Calculations on SiMe4 adsorbed on Si(111), with one H on each top Si atom (coverage 0.87 per nm², intact) with r2SCAN+rVV10 yield a net Bader charge on the adsorbate of -0.01 e and a vacuum level shift on adsorption of -0.05 eV.
Calculations on the gas-phase reaction Si(NMe2)2 → Si(NMe2) + NMe2 with a collision-limit estimate on ωB97M-V//PBE0-D3(BJ) (remark: not checked against measurements) yield a log10 of an upper bound on the high-pressure rate constant in s⁻¹ (200 °C) of -19.2, a log10 of an upper bound on the high-pressure rate constant in s⁻¹ (300 °C) of -12.4 and a log10 of an upper bound on the high-pressure rate constant in s⁻¹ (400 °C) of -7.7.
Calculations on a layer of CH₃C adsorbed on the silicon-terminated (210) face of TiSi (indexed with b < c < a) (0.97 nm² of surface per periodic cell) with RPBE//rev-vdW-DF2 (remark: not checked against measurements) yield a mean formation energy per adsorbate (7.2 per nm², against CH4(g) and H2(g)) of 2.83 eV and a mean formation energy per adsorbate (8.2 per nm², against CH4(g) and H2(g)) of 2.94 eV.
Calculations on the reaction GeHBr₃(g) + e⁻ → GeHBr₂⁺(g) + Br⁻(g) + e⁻ with PBE0-D3(BJ)//ωB97X-D3(BJ) (remark: not checked against measurements) yield a thermochemical threshold energy at 0 K of 7.95 eV.
With LAK on r2SCAN geometries, we obtain for an O atom (bonded to 2 Ga and 1 Zn; 2.78 Å from the defect) at an O vacancy (charge +2; the missing O was bonded to 3 Ga; nearest metals Ga at 2.0 Å, Ga at 2.2 Å, Ga at 2.4 Å, Zn at 3.1 Å and Ga at 3.1 Å) in amorphous Ga-Zn oxide (Ga:Zn = 2:1) (remark: such values missed their lab check; a learned potential made the glass) a quadrupole coupling C_Q of ¹⁷O of 3.92 MHz.
With r2SCAN, we obtain for a Zn atom (bonded to 3 O and 1 H; to 4 O without the defect; 1.71 Å from the defect) at an O vacancy holding two H (charge 0; as two H on metals; the missing O was bonded to 2 Ga and 1 Zn; nearest metals Ga at 1.7 Å, Zn at 1.9 Å, Ga at 2.9 Å, Zn at 3.4 Å and Zn at 3.6 Å) in amorphous Ga-Zn oxide (Ga:Zn = 1:5) (remark: such values missed their lab check; a learned potential made the glass; includes a lasting rearrangement of the glass) a quadrupole coupling C_Q of ⁶⁷Zn of 12.5 MHz and a field-gradient asymmetry η of 0.41.
With HSE06, we obtain for interstitial H in the GeO₂/Ge(001) interface region (depth of 3.7 Å in amorphous GeO₂ from interface 1, 1 O neighbor(s) in charge state +1, 1 O neighbor(s) in charge state -1) (remark: one site in one model; one charge is only metastable; the H stays a proton, with its electrons on the stack's own atoms; this method missed its lab check) a mass-weighted displacement ΔQ between the charge states (0/-1) of 6.6 amu^½ Å.
Calculations on atomic O on the Si-terminated tetragonal WSi2(112) surface (1.2 O atoms/nm², most stable site) with r2SCAN+rVV10 on rescaled rev-vdW-DF2 geometries (remark: the same calculation in rev-vdW-DF2 missed its lab check on pure metals) yield an adsorption energy (O taken from gaseous H2O minus H2, negative if exothermic) of -1.15 eV.